crystal & space group & system & theory & remark & result \\
\hline
GaRuO4 & P21/c, #14 & gap: HSE06 & Meep, on r²SCAN with the gap of HSE06 & - & mask's difference in best focus between two pitches 12.8 nm; contrast of the mask's dense lines 100 % \\
Rb2OsO5 & I4mm, #107 & gap: HSE06 & an index that was given by hand & with an index that was given by hand & mask's difference in best focus between two pitches 13.7 nm; thickness for an optical density of 3 at 193 nm 93 nm; film's refractive index n at 193 nm 2.50; film's extinction coefficient k at 193 nm 1.11 \\
Ti3GeN & Cmcm, #63 & gap: HSE06 & Meep, on r²SCAN & - & mask's difference in best focus between two pitches 5.5 nm; contrast of the mask's dense lines 95.9 % \\
Sc2Os5B4 & Pbam & gap: HSE06 & Meep, on r²SCAN & - & mask's difference in best focus between two pitches 5.4 nm; contrast of the mask's dense lines 94.0 % \\
LaAg2Si2 & I4/mmm, #139 & gap: HSE06 & Meep, on r²SCAN & - & mask's difference in best focus between two pitches 8.6 nm; contrast of the mask's dense lines 93.4 % \\
Fe3Co7 & P4/mmm, #123 & gap: HSE06 & Meep, on r²SCAN & - & mask's difference in best focus between two pitches 11.3 nm; contrast of the mask's dense lines 95.3 % \\
PrMgPb & I4/mmm, #139 & gap: HSE06 & Meep, on r²SCAN & - & mask's difference in best focus between two pitches 16.1 nm; contrast of the mask's dense lines 92.4 % \\
Ga2Hf5N3 & R-3m, #166 & gap: HSE06 & Meep, on r²SCAN & - & mask's difference in best focus between two pitches 5.6 nm; contrast of the mask's dense lines 98.3 % \\